HgZn2Te2I2 [P-4m2], carriers: both
functional: DFT-HSE06
electron mass in HSE06, in the lightest direction: 0.17 mₑ
electron mass in HSE06, in the heaviest direction: 0.19 mₑ
density-of-states mass of the electrons in HSE06: 0.17 mₑ
assured density-of-states mass of the electrons in HSE06: 0.17 mₑ
complexity factor of the electrons in HSE06: 0.9
assured complexity factor of the electrons in HSE06: 0.9

Tl4CaO3 [R-3m], carriers: both
functional: DFT-HSE06
electron mass in HSE06, in the lightest direction: 0.20 mₑ
electron mass in HSE06, in the heaviest direction: 24.77 mₑ
density-of-states mass of the electrons in HSE06: 1.31 mₑ
assured density-of-states mass of the electrons in HSE06: 1.31 mₑ
complexity factor of the electrons in HSE06: 8.9
assured complexity factor of the electrons in HSE06: 8.9

ScSbTe2I2 [C2/m], carriers: electrons
functional: DFT-HSE06
electron mass in HSE06, in the lightest direction: 0.21 mₑ
electron mass in HSE06, in the heaviest direction: 9.21 mₑ
assured density-of-states mass of the electrons in HSE06: 1.06 mₑ
complexity factor of the electrons in HSE06: 3
assured complexity factor of the electrons in HSE06: 3
least vertical distance from the electrons' band to the next, near its edge, in HSE06: 0.32 eV

LiSr6Ga6TaO18 [R-3], carriers: electrons
functional: DFT-HSE06
electron mass in HSE06, in the lightest direction: 0.40 mₑ
electron mass in HSE06, in the heaviest direction: 0.44 mₑ
density-of-states mass of the electrons in HSE06: 0.42 mₑ
assured density-of-states mass of the electrons in HSE06: 0.42 mₑ
complexity factor of the electrons in HSE06: 1
assured complexity factor of the electrons in HSE06: 1

Sr3PbS4 [I4/mmm], carriers: both
functional: DFT-HSE06
electron mass in HSE06, in the lightest direction: 0.14 mₑ
electron mass in HSE06, in the heaviest direction: 17.84 mₑ
density-of-states mass of the electrons in HSE06: 0.74 mₑ
assured density-of-states mass of the electrons in HSE06: 0.74 mₑ
complexity factor of the electrons in HSE06: 6.3
assured complexity factor of the electrons in HSE06: 6.3

ZnGeAsP [Cc], carriers: both
functional: DFT-HSE06
electron mass in HSE06, in the lightest direction: 0.18 mₑ
electron mass in HSE06, in the heaviest direction: 0.39 mₑ
density-of-states mass of the electrons in HSE06: 0.43 mₑ
assured density-of-states mass of the electrons in HSE06: 0.25 mₑ
complexity factor of the electrons in HSE06: 2.5
assured complexity factor of the electrons in HSE06: 1.5

Ga7AsN8 [Cm], carriers: electrons
functional: DFT-HSE06
electron mass in HSE06, in the lightest direction: 0.24 mₑ
electron mass in HSE06, in the heaviest direction: 15.71 mₑ
assured density-of-states mass of the electrons in HSE06: 1.10 mₑ
complexity factor of the electrons in HSE06: 2.7
assured complexity factor of the electrons in HSE06: 2.7
least vertical distance from the electrons' band to the next, near its edge, in HSE06: 0.14 eV

BiSbS3 [Pnma], carriers: electrons
functional: DFT-HSE06
electron mass in HSE06, in the lightest direction: 0.35 mₑ
electron mass in HSE06, in the heaviest direction: 0.85 mₑ
density-of-states mass of the electrons in HSE06: 0.61 mₑ
assured density-of-states mass of the electrons in HSE06: 0.61 mₑ
complexity factor of the electrons in HSE06: 1.1
assured complexity factor of the electrons in HSE06: 1.1

Ba2Mg3CdAs4 [C222], carriers: both
functional: DFT-HSE06
electron mass in HSE06, in the lightest direction: 0.32 mₑ
electron mass in HSE06, in the heaviest direction: 1.34 mₑ
assured density-of-states mass of the electrons in HSE06: 0.65 mₑ
complexity factor of the electrons in HSE06: 1.9
assured complexity factor of the electrons in HSE06: 1.9
least vertical distance from the electrons' band to the next, near its edge, in HSE06: 0.03 eV

HgPt2Se2S2 [P2/m], carriers: electrons
functional: DFT-HSE06
electron mass in HSE06, in the lightest direction: 0.30 mₑ
electron mass in HSE06, in the heaviest direction: 2.26 mₑ
assured density-of-states mass of the electrons in HSE06: 0.78 mₑ
complexity factor of the electrons in HSE06: 7.5
assured complexity factor of the electrons in HSE06: 1.5
least vertical distance from the electrons' band to the next, near its edge, in HSE06: 0.46 eV

PdSeS [P212121], carriers: electrons
functional: DFT-HSE06
electron mass in HSE06, in the lightest direction: 0.31 mₑ
electron mass in HSE06, in the heaviest direction: 0.92 mₑ
assured density-of-states mass of the electrons in HSE06: 1.09 mₑ
complexity factor of the electrons in HSE06: 3.8
assured complexity factor of the electrons in HSE06: 3.8
least vertical distance from the electrons' band to the next, near its edge, in HSE06: 0.04 eV

In2Se3 [Cmc21], carriers: electrons
functional: DFT-HSE06
electron mass in HSE06, in the lightest direction: 0.36 mₑ
electron mass in HSE06, in the heaviest direction: 0.41 mₑ
assured density-of-states mass of the electrons in HSE06: 0.52 mₑ
complexity factor of the electrons in HSE06: 2.2
assured complexity factor of the electrons in HSE06: 1.7
least vertical distance from the electrons' band to the next, near its edge, in HSE06: 0.30 eV